Computed values

At the r²SCAN level, LiAgPa2S6 (R3) shows a formation energy per atom of -1.5 eV/atom.
According to r²SCAN, monoclinic La-Y-Sc compound LaY3Sc (C2/c, no. 15) has a minimum Y–Sc interatomic distance of 3.21 angstrom and a shortest La–La bond length of 3.47 angstrom.
At the r²SCAN level, orthorhombic Ti-Ta-W compound TiTa5W6 (Immm, no. 71) shows a formation energy per atom of -0.1 eV/atom.
According to r2SCAN+rVV10, AuBi2 (Pa-3) (remark: metallic, and in good metals electrons carry most of the heat) has a r²SCAN Wiedemann-Franz electronic thermal conductivity κ_el at room temperature of 25 W/(m·K), a bulk modulus divided by modulus of rigidity of 3.80, a longitudinal elastic wave velocity (v_l) of 2.87 km/s, a shear-wave speed c_s of 1.26 km/s, a Debye-averaged speed of sound of 1.43 km/s, a Debye characteristic temperature of 140 K and a glass limit of κ_lat of 0.33 W/(m·K).
According to r²SCAN, RbK3Cd2Pb2 (Pm) has a cell volume per atom of 40 A^3/atom.
At the r²SCAN level, tetragonal lanthanum rhodium gold germanide La2Rh3AuGe4 (P-4m2, no. 115) shows a spectral width of the indefinite-permittivity range of 0.00 eV and a mean interband ε″ (800–2500 nm) of 39.
According to r²SCAN, LaOsSi (P4/nmm) has a minimum Os–Si interatomic distance of 2.43 angstrom and a minimum La–Os interatomic distance of 3.11 angstrom.
At the HSE level, Rb2SrCr2O8 (R-3m) shows a calculated energy band gap of 4.4 eV.